rhombohedral tetraaluminium tricarbide
functional: PBE
shear elastic modulus: 112.2 GPa
Young's modulus: 273 GPa

Na₃UF₈ [I4/mmm, tetragonal]
functional: r2SCAN
shear elastic modulus: 23 GPa
Young's modulus: 60 GPa

CsEuBr3 [Pnma]
functional: r2SCAN+rVV10
shear elastic modulus: 8 GPa
Young's modulus: 20 GPa

LiBaPO4 [I-4]
functional: r2SCAN
shear elastic modulus: 29 GPa
Young's modulus: 75 GPa

ScCrP [Pnma, orthorhombic], spin-unpolarized
functional: r2SCAN
shear elastic modulus: 77 GPa
Young's modulus: 196 GPa

GdYbTh₂Si₈ [P6/mmm, hexagonal]
functional: r2SCAN
shear elastic modulus: 39 GPa
Young's modulus: 103 GPa

VMoNi₄ [Pmmm, orthorhombic]
functional: r2SCAN
shear elastic modulus: 97 GPa
Young's modulus: 257 GPa

BaPt₂Zn₃ [Cmcm, orthorhombic]
functional: r2SCAN
shear elastic modulus: 26 GPa
Young's modulus: 71 GPa

β-molybdenum monoboride
functional: PBE
shear elastic modulus: 193 GPa
Young's modulus: 480 GPa
experimental value: MoB (α, I41/amd): Young's modulus = 345 GPa (298 K)

sodium metaborate (NaBO₂) [P2₁/c, monoclinic]
functional: r2SCAN+rVV10
shear elastic modulus: 42.6 GPa
Young's modulus: 106 GPa

Fe3Al3Cr2O12 [R-3]
functional: r2SCAN+U
shear elastic modulus: 120.3 GPa
Young's modulus: 308 GPa

GdFeC2 [Amm2]
functional: r2SCAN
shear elastic modulus: 90 GPa
Young's modulus: 224 GPa